DFT results

Q: What does HSE06 on r2SCAN+rVV10 geometries give for Al-doped orthorhombic Pbcn HfO₂ with 6.25% of cation sites doped and charge-compensating O vacancies on 1.56% of O sites (polar-phase (001) in-plane lattice, ε∥ = -3%, this phase in its lowest-energy epitaxial orientation, single quasirandom Hf₃₀Al₂O₆₃ supercell) (remark: not checked against measurements)?
A: The highest filled level relative to the polar Pca21 film's (aligned at the anions) is -0.43 eV and the lowest empty level relative to the polar Pca21 film's (aligned at the anions) is -0.45 eV.

Q: What does HSE06 on r2SCAN+rVV10 geometries give for non-polar orthorhombic (Pbcn) HfO2 with Ba on 3.12% of the cation sites and compensating vacancies on 1.56% of the O sites (clamped to the polar phase's (001) plane at -1% biaxial strain, in its own lowest orientation, one quasi-random Hf31BaO63 cell) (remark: not checked against measurements)?
A: The highest filled level relative to the polar Pca21 film's (aligned at the anions) is -0.31 eV and the lowest empty level relative to the polar Pca21 film's (aligned at the anions) is -0.30 eV.

Task: estimate the HSE06 on r2SCAN+rVV10 geometries result for Ca-doped m-Hf₀.₅Zr₀.₅O₂ (P21/c), 3.12 cat% Ca, with 1.56% compensating O vacancies (polar-phase (111) in-plane lattice, ε∥ = +2%, this phase in its lowest-energy epitaxial orientation, single quasirandom Zr₁₆Hf₁₅CaO₆₃ supercell) (remark: not checked against measurements).
Answer: highest filled level relative to the polar Pca21 film's (aligned at the anions) -0.14 eV and lowest empty level relative to the polar Pca21 film's (aligned at the anions) -0.09 eV

Task: estimate the HSE06 on r2SCAN+rVV10 geometries result for polar o-ZrO₂ with 6.25% of the cations replaced by Y and 1.56% of the O sites left vacant as compensation (polar-phase (001) in-plane lattice, ε∥ = +2%, this phase in its lowest-energy epitaxial orientation, single quasirandom Zr₃₀Y₂O₆₃ supercell) (remark: not checked against measurements).
Answer: highest filled level relative to the polar Pca21 film's (aligned at the anions) -0.02 eV and lowest empty level relative to the polar Pca21 film's (aligned at the anions) 0.04 eV